DFT results

| Crystal | Space group | System | Theory | Remark | Formation enthalpy [eV/atom] |
|---|---|---|---|---|---|
| Hg1 K2 Se4 Sn1 | I4̄2m, tetragonal | - | MS1 | doubtful: it includes the strain energy of another functional's geometry | -0.78 |
| CoNiGe2 | Pmn21 | - | SevenNet-l3i5 (machine-learned potential) | - | -0.28 |
| Fe1 Rh1 Ti4 | P4/mmm, tetragonal | - | r²SCAN+rVV10 | doubtful: it includes the strain energy of another functional's geometry | -0.38 |
| In2 Nb1 O8 V1 | I4̄, tetragonal | - | RPA@r²SCAN | - | -2.24 |
| Tl2ZrBr6 | R-3 | - | r²SCAN | doubtful: it includes the strain energy of another functional's geometry | -1.51 |
| Pb5 S3 Te2 | R3̄m, rhombohedral | - | HSE | doubtful: it includes the strain energy of another functional's geometry | -0.51 |
| Ca1 In8 La1 Y2 | R3m, rhombohedral | - | mBEEF | doubtful: it includes the strain energy of another functional's geometry | -0.51 |
| Ag5 Cu4 | Fmmm, orthorhombic | - | r²SCAN+D4 | doubtful: it includes the strain energy of another functional's geometry | 0.05 |
| copper germanate | C2/m, monoclinic | two-dimensional structure, 1 layer | rVV10 | not the ground state | -1.20 |
| 6H-BaRuO3 | P63/mmc | - | vdW-DF2 | doubtful: it includes the strain energy of another functional's geometry | -2.21 |
| Sn1 Zr2 | Pnma, orthorhombic | - | HSE | doubtful: it includes the strain energy of another functional's geometry | -0.55 |
| CsRbMgCrH6 | P3m1 | - | SCAN+rVV10 | - | -0.28 |
| Al4 Ca2 La1 Si4 Y1 | C2/m, monoclinic | - | r²SCAN | - | -0.53 |
| Al1 As2 Ga1 In6 N6 | Cm, monoclinic | - | r²SCAN+rVV10 | - | -0.22 |
| Ga2 La1 Ni4 Zr1 | P6̄m2, hexagonal | - | GAM | doubtful: it includes the strain energy of another functional's geometry | -0.42 |
| Sc6AlN7 | I4/mmm | - | HSE | - | -1.93 |
| O8 Pb1 Sr1 Zr3 | Cm, monoclinic | - | GGA-PBEsol | - | -3.03 |
| Hf2TaSi2 | P4/mbm | - | rMS-RPBEl | doubtful: it includes the strain energy of another functional's geometry | -0.77 |
| Cd3 Cu6 Ga2 Mg1 | P3m1, trigonal | - | GGA-PBEsol | - | -0.13 |
| Br6 Cu2 Mo1 | R3̄, rhombohedral | two-dimensional structure, 1 layer | r²SCAN+D3(BJ) | - | -0.63 |
| PrB4 | P4/mbm | - | GGA-PBEsol | - | -0.63 |
| MgScNiCu | F-43m | - | PET-OMat-S (machine-learned potential) | - | -0.27 |
| Hf1 In2 Mn1 S6 Ti1 | C2, monoclinic | - | mBEEF | doubtful: it includes the strain energy of another functional's geometry | -1.08 |
| B3 C1 V6 | C2/m, monoclinic | - | HSE | doubtful: it includes the strain energy of another functional's geometry | -0.63 |
| Lu3 Ni2 Pb3 Pd1 | P6̄2m, hexagonal | - | HSE | - | -0.59 |
| Li1 Po2 Y1 | R3̄m, rhombohedral | - | PET-MAD-S 1.6 (machine-learned potential) | - | -1.23 |
| Cu2 S4 Ti1 Zn1 | Pmn2₁, orthorhombic | - | PET-OMAD-S (machine-learned potential) | - | -0.76 |
| Na1 Rh1 Se2 | R3m, rhombohedral | - | GGA-PBEsol | - | -0.68 |
| N2 Nb1 Zr1 | P6₃mc, hexagonal | - | DFT-LDA | doubtful: it includes the strain energy of another functional's geometry | -1.67 |
| HgMg2ZnTe4 | Pmm2 | - | GGA-PBEsol | - | -0.54 |
| Al3 In5 P8 | C2/m, monoclinic | - | r²SCAN | - | -0.12 |
| scandium niobate | Cmcm, orthorhombic | - | GGA-PBEsol | - | -3.06 |